Calculated properties

formula	system	theory	remark	result
Si(100)-(2×1), with one H on each dimer atom	etch step (*Si)SiF3 + H2O(g) → *SiH + SiF3(OH)(g) (H2O breaking the last Si-Si back bond; once the site has reacted with 2 HF), 1.18 nm² cell	transition-state theory on RPBE//r2SCAN+rVV10	r2SCAN+rVV10 missed its lab check on barriers	log10 of the rate per empty site in s⁻¹ for gas-phase reactant at 1 Torr crossing the barrier at 25 °C -26.1; log10 of the rate per empty site in s⁻¹ for gas-phase reactant at 1 Torr crossing the barrier at 250 °C -13.9; log10 of the rate per empty site in s⁻¹ for gas-phase reactant at 1 Torr crossing the barrier at 600 °C -7.3
a-SiO2 with an areal fluorine density of 4.1×10¹⁴ cm⁻²	ligand transfer F* + Al(CH3)3 → CH3* + AlF(CH3)2, which hands CH3 to a top Si atom (originally bonded to 3 O and 1 F), 1.45 nm² supercell	transition-state theory on ωB97M-V//r2SCAN+rVV10	r2SCAN+rVV10 missed its lab check on barriers; one patch of a glass that a learned potential made	log10 of the rate per empty site in s⁻¹ for gas-phase reactant at 1 Torr crossing the barrier at 150 °C -5.0; log10 of the rate per empty site in s⁻¹ for gas-phase reactant at 1 Torr crossing the barrier at 250 °C -4.2; log10 of the rate per empty site in s⁻¹ for gas-phase reactant at 1 Torr crossing the barrier at 350 °C -3.7; log10 of the first-order rate constant in s⁻¹ for reaction of the adsorbed reactant at 150 °C -0.4; log10 of the first-order rate constant in s⁻¹ for reaction of the adsorbed reactant at 250 °C 1.7; log10 of the first-order rate constant in s⁻¹ for reaction of the adsorbed reactant at 350 °C 3.1